Within optB88-vdW//rev-vdW-DF2, HCHO* → HCO* + H* on the Al-terminated RuAl(100) surface (remark: not checked against measurements) is found to have a ΔrE for separately adsorbed species of 0.51 eV. Within HSE06 ΔSCF on r²SCAN+rVV10 geometries, a C atom (in C4H11NSi; bonded to 2 H and Si, and to Si of the surface) of reacted SiMe3(NMe2) (split into C4H11NSi (on N and Si), H (on N) and CH3 (on Si)) on bare (0001)-oriented β-Si3N4 surface (coverage 0.67 per nm²) (remark: not checked against measurements; the surface is metastable, as it has a lower form; other products may be lower) is found to have a C 1s core-level shift (CLS) from the C site with 3 H and one Si as nearest neighbors in an isolated DMATMS molecule of -0.10 eV. Within r²SCAN with HSE06 band edges, platinum in an interstitial position (Pt_i) in 4H-silicon carbide (in the growth that favours it most, with chemical potentials relative to the elements of -0.86 eV for Pt) (remark: a lower state may be missing; not checked against measurements) is found to have a defect formation energy of the +2 charge state for EF at the valence band edge of 7.29 eV, a defect formation energy of the +1 charge state for EF at the valence band edge of 8.11 eV and a defect formation energy of the 0 charge state for EF at the valence band edge of 9.26 eV. Fe solute atom at an In lattice site near the I2 SF on (0001) of InN (indium nitride) (P6_3mc) (charge 0) was studied in DFT (r2SCAN), where its Bader charge on Fe at the site closest to the fault plane equals 1.52 e, its distance between iron and its closest atom, for Fe on the site nearest the fault plane equals 2.002 Å, its iron Bader net charge away from the fault (bulk-like site) equals 1.54 e, its nearest-neighbor distance of Fe far from the fault equals 1.992 Å and its relaxation volume at a bulk-like site far from the fault plane equals -8.5 Å3. A Zn atom (bonded to 4 O; 3.22 Å from the defect) at interstitial H (charge -1; as a hydroxyl; nearest metals Ga at 2.3 Å, In at 2.5 Å, In at 2.7 Å, In at 2.9 Å and Zn at 3.2 Å) in amorphous In-Ga-Zn oxide (In:Ga:Zn = 2:2:1) was studied in DFT (r2SCAN) (remark: not checked against measurements; a learned potential made the glass; metals trap two of the electrons, and in HSE06 such forms are almost never as stable as charge +1; without the cell's charged background, about 0.2 eV higher per unit of positive charge; with the core hole its sign may differ), where its Zn 1s BE shift (initial state only) vs. mean Zn BE of the defect-free film equals 0.16 eV and its initial-state contribution to the Zn 1s binding energy shift, referenced to the same atom with no defect present equals 0.34 eV. The reaction Mo(CO)6 → Mo(CO)5* + CO at a full inhibitor layer of butyl(dimethylamino)dimethylsilane (bound by SiMe2(nBu)(NMe2) + H* → SiC6H15* + C2H7N; 2.1 per nm²) on a-SiO2 (4.1 OH/nm²) (1.45 nm² cell, gas at 10 Pa) was studied in transition-state theory on optB88-vdW//r²SCAN+rVV10 (remark: not checked against measurements; one patch of a glass that a learned potential made; the slab has a lower form; with estimated vibrations), where its log10 of the net rate per site in s⁻¹ at 150 °C, for this reaction in the absence of competing ones equals -13.4, its log10 of the net rate per site in s⁻¹ at 250 °C, for this reaction in the absence of competing ones equals -10.9 and its log10 of the net rate per site in s⁻¹ at 350 °C, for this reaction in the absence of competing ones equals -9.2. the gas-phase reaction CH2CCCCH2 → CH2CCCCH + H was studied in optB88-vdW//PBE0-D3(BJ), where its reaction enthalpy at 298 K equals 345.8 kJ mol⁻¹. the gas-phase dissociation In(EtCp)Me → InMe + EtCp was studied in ωB97M-V//ωB97X-D3(BJ) (remark: not checked against measurements), where its dissociation energy at 0 K equals 1.09 eV. Within r²SCAN+rVV10, a surface Si atom (bonded to H and 2 Si, and to F of the adsorbate; 0.1 Å above the adsorbate-free surface's top heavy atom) beside reacted hexafluorobutadiene (split into C4F5 (on Si) and F (on Si)) on Si(100)-(2×1), with one H on each dimer atom (coverage 0.85 per nm²) (remark: other products may be lower) is found to have an internuclear distance of the silicon-hydrogen bond of 1.49 Å, a minimum Si–Si bond length of 2.34 Å, a longest Si–Si bond length of 2.35 Å and a d(Si–F_ads) of 1.61 Å. Within r²SCAN+rVV10, one He atom in a-Nb2O5 (at one cell's lowest site, centred 2.77 Å from the nearest atom of the undisturbed glass, closest contact He to O 2.80 Å, at rest) (remark: a learned potential made the glass) is found to have an ω_harm of the guest (highest mode, fixed host) of 190 cm-1, a 2nd highest harmonic frequency from the guest-only partial Hessian of 150 cm-1 and a 3rd highest harmonic vibrational wavenumber of the guest in the rigid glass of 110 cm-1. Within HSE06 (relaxed in HSE06), interstitial molecular O2 in amorphous In-Ga-Zn-O with In:Ga:Zn of 3:1:1 (at a site beside a void where it rests at charge 0 as a triplet O2 molecule, with O bonded to no metal, and O bonded to no metal) (remark: a learned potential made the glass; not checked against measurements, and a related check on crystals missed; one site in one model; includes a lasting rearrangement of the glass) is found to have an effective correlation energy U of 0.35 eV. Ga–O bond cleavage in the gallium silicate cluster model [Ga(OH)3–OSi(OH)3]⁻ by aqueous HF (3 further explicit waters, etchant at 1 mol/L, a path on which the metal first binds the new group) was studied in r²SCAN-D4/SMD//B3LYP-D4 (remark: this method missed its lab check; in ωB97M-V/SMD it lies below a neighboring minimum, so is no barrier from that side; includes the metal's uptake of water; the metal may hold too few waters; forms with a further bridge, which can be much lower, were left out), where its G(TS3, Ga-O breaking) − ΣG(isolated reactants) at 25 °C equals -2.0 kJ mol⁻¹.